Calculated properties

1. melt-quenched amorphous InGaZnO4 (quench rate 3 K/ps), O atom (bonded to 1 In, 1 Ga and 1 Zn; 2.94 Å from the defect) at an O vacancy (charge 0; the missing O was bonded to 2 Ga and 1 Zn; nearest metals Zn at 1.4 Å, Ga at 1.6 Å, Ga at 2.6 Å, Ga at 3.2 Å and Zn at 3.5 Å): LAK on r2SCAN geometries (remark: such values missed their lab check; a learned potential made the glass; the sign means little, as η is near 1) nuclear quadrupole coupling constant C_Q of ¹⁷O -4.33 MHz